Calculations on the gas-phase dissociation SnMeI⁺ → SnI + CH3⁺ with ωB97M-V//ωB97X-D3(BJ) (remark: not checked against measurements) yield a reaction energy for dissociation at 0 K of 3.76 eV.

With ωB97M-V//ωB97X-D3(BJ), we obtain for the gas-phase dissociation ClO2F⁺ (in loosely held pieces) → ClOF⁺ + O (remark: not checked against measurements) a reaction energy for dissociation at 0 K of 1.13 eV.

With ωB97M-V//ωB97X-D3(BJ), we obtain for the gas-phase reaction ReOBr⁻ → ReBr⁻ + O (remark: not checked against measurements; includes a large, rough spin-orbit shift) a reaction energy for dissociation at 0 K of 6.83 eV.

With ωB97M-V//ωB97X-D3(BJ), we obtain for the gas-phase dissociation GeMe3(CH2tBu)⁺ → GeMe2(CH2tBu) + CH3⁺ (remark: not checked against measurements) a reaction energy for dissociation at 0 K of 4.69 eV.

Calculations on anion dissociation (RuI(CO)⁻ → Ru(CO) + I⁻, gas phase) with ωB97M-V//ωB97X-D3(BJ) (remark: not checked against measurements) yield a reaction energy for dissociation at 0 K of 2.04 eV.

With ωB97M-V//ωB97X-D3(BJ), we obtain for the gas-phase dissociation RuEt(CO)⁺ (rearranged) → RuEt + CO⁺ (remark: not checked against measurements; a ground state's spin is unsure; a species has a lower, rearranged form) a reaction energy for dissociation at 0 K of 9.45 eV.

Calculations on the gas-phase dissociation GeMe2Cl⁺ → GeMeCl + CH3⁺ with ωB97M-V//ωB97X-D3(BJ) (remark: not checked against measurements) yield a reaction energy for dissociation at 0 K of 4.50 eV.

With ωB97M-V//ωB97X-D3(BJ), we obtain for the gas-phase dissociation NEt3⁺ → NEt2 + C2H5⁺ (parent molecule: triethylamine) (remark: not checked against measurements) a reaction energy for dissociation at 0 K of 3.78 eV.

Calculations on the gas-phase dissociation La(tBu)Cl2⁻ → LaCl2 + tBu⁻ with ωB97M-V//ωB97X-D3(BJ) (remark: not checked against measurements) yield a reaction energy for dissociation at 0 K of 3.66 eV.

Calculations on the gas-phase dissociation Ru(EtCp)Me(CO)2⁺ → RuMe(CO)2 + EtCp⁺ with ωB97M-V//ωB97X-D3(BJ) (remark: not checked against measurements; a ground state's spin is unsure) yield a reaction energy for dissociation at 0 K of 4.58 eV.

Calculations on the gas-phase reaction ReI2⁻ → ReI⁻ + I with ωB97M-V//ωB97X-D3(BJ) (remark: not checked against measurements) yield a reaction energy for dissociation at 0 K of 3.81 eV.

Calculations on the gas-phase dissociation InBr3(PMe3)⁻ → InBr2(PMe3)⁻ + Br with ωB97M-V//ωB97X-D3(BJ) (remark: not checked against measurements) yield a reaction energy for dissociation at 0 K of 2.31 eV.

With ωB97M-V//ωB97X-D3(BJ), we obtain for the gas-phase dissociation BMe2(NEt2)⁺ → BMe2⁺ + NEt2 (remark: not checked against measurements) a reaction energy for dissociation at 0 K of 2.95 eV.

Calculations on the gas-phase dissociation IrOBr4⁺ (rearranged) → IrOBr3⁺ + Br with ωB97M-V//ωB97X-D3(BJ) (remark: not checked against measurements) yield a reaction energy for dissociation at 0 K of 1.26 eV.

With ωB97M-V//ωB97X-D3(BJ), we obtain for the gas-phase dissociation CrBr⁻ → Cr + Br⁻ (remark: not checked against measurements; a ground state's spin is unsure) a reaction energy for dissociation at 0 K of 1.20 eV.

Calculations on the gas-phase dissociation Si(iPr)F2⁺ → SiF2⁺ + iPr with ωB97M-V//ωB97X-D3(BJ) (remark: not checked against measurements) yield a reaction energy for dissociation at 0 K of 4.82 eV.